Cl at the Σ5 (310)[001] symmetric tilt grain boundary in bcc W (one solute atom per 0.79 nm²) was studied in RPBE (remark: the same calculation in r2SCAN missed its lab check), where its solute binding energy at the most stable site relative to a substitutional site in bulk W, negative if bound equals -2.06 eV.